First-principles data

the gas-phase reaction Sb(vinyl)3 → Sb(vinyl)2 + vinyl by r2SCAN-D4//PBE0-D3(BJ) (remark: not checked against measurements) → bond dissociation enthalpy at 298 K 236.4 kJ/mol
V_Ga near the interface of pseudomorphic Al0.5Ga0.5N on GaN(0001), 6.0-Å depth in Al0.5Ga0.5N relative to interface 2, where Al0.5Ga0.5N meets the (000-1) N-face of GaN, 4 bonds to N by HISS (remark: one site in one model; the defect moves or rebonds away from this site; includes a wider rearrangement of the stack; not converged with the cell's size; the same calculation in HSE06 missed its lab check) → transition level above valence band of GaN (+4/+3) 0.25 eV
Ru(0001) surface with a 1/4 ML p(2×2) oxygen adlayer in hcp hollow sites, C atom (in C3H9AlN; bonded to 3 H and N; one of 3 alike) of reacted AlH3(NMe3) (split into C3H11AlN (on O and Ru) and H (on Ru)), coverage = 0.99/nm2 by r2SCAN ΔSCF on r2SCAN+rVV10 geometries (remark: not checked against measurements; other products may be lower; the hole is probably overscreened in this small cell) → core-level C 1s binding-energy shift (relative to C bonded to 3 H and N in gaseous AlH3(NMe3), after adding the adsorbate-free surface's work function) 0.34 eV, final-state (screening) part of the C 1s shift (relative to C bonded to 3 H and N in gaseous AlH3(NMe3), after adding the adsorbate-free surface's work function) -1.28 eV
F_O defect in a-In-Ga-Zn-O with a cation ratio of In:Ga:Zn = 4:1:1 by HISS (remark: a learned potential made the glass; not checked against measurements; the sites that gave a value needn't be typical) → standard deviation over sites of the reaction energy of filling the O vacancy (from ½F2, charge 0 when empty and +1 when filled, Fermi level at the conduction band minimum) 0.18 eV, standard deviation over sites of the reaction energy of filling the O vacancy (from ½F2, charge +2 when empty and +1 when filled, Fermi level at the conduction band minimum) 0.36 eV
clean Ir(111), C atom (in C6H18HfN3; bonded to 3 H and N; C-N 1.47 Å; one of 5 alike) of the adsorbed product of the step Hf(NMe2)4 → Hf(NMe2)3* + NMe2*, coverage = 0.98/nm2 by r2SCAN on r2SCAN+rVV10 geometries (remark: the product may have lower forms) → Bader charge of C (ground state) 0.27 e, Bader charge of C (with the core hole, counting its charge) -0.81 e, adsorbate's gain of Bader electrons with the core hole (which overstates the charge transfer) 0.59, range of the initial-state C 1s shifts over the like atoms (highest less lowest) 0.15 eV
a-InGaZnO4 obtained at a quenching rate of 270 K ps⁻¹, O atom (bonded to 1 In and 3 Zn; to 1 In, 1 Ga and 2 Zn without the defect; 2.66 Å from the defect) at interstitial H (charge -1; as H on metal; nearest metals Ga at 1.6 Å, Zn at 2.5 Å, Zn at 2.8 Å, Ga at 3.1 Å and Ga at 3.2 Å) by r²SCAN (remark: not checked against measurements; a learned potential made the glass; usually not the lowest form at this charge; without the cell's charged background, about 0.2 eV higher per unit of positive charge; with the core hole its sign may differ) → initial-state O 1s binding-energy shift (relative to its element's mean in the defect-free film) -0.03 eV, initial-state O 1s binding-energy shift (relative to the same atom without the defect) -0.18 eV
gaseous Ni(OAc)⁺, triplet, cation of: (acetato)nickel by ωB97X-D3(BJ) → zero-point energy 1.405 eV, lowest harmonic wavenumber 65 cm-1, highest harmonic wavenumber 3205 cm-1
amorphous In-Ga-Zn oxide (In:Ga:Zn = 2:1:3), In atom (neighbours O at 2.08, 2.09, 2.13, 2.14, 2.33 and 2.64 Å; nearest metal Ga at 3.02 Å; 4.97 Å from the defect) at an O vacancy (charge +1; the missing O was bonded to 1 In and 2 Zn; nearest metals Zn at 1.6 Å, In at 2.0 Å, Zn at 2.5 Å, Zn at 3.3 Å and Zn at 3.4 Å) by LAK on r2SCAN geometries (remark: a learned potential made the glass; the structure isn't a minimum in HSE06; it may ionize in a larger cell; this form is never the stable one in HSE06) → net s spin on the atom (in its PAW sphere) 0.003 electrons, net p spin on the atom (in its PAW sphere) 0.001 electrons, net d spin on the atom (in its PAW sphere) 0.000 electrons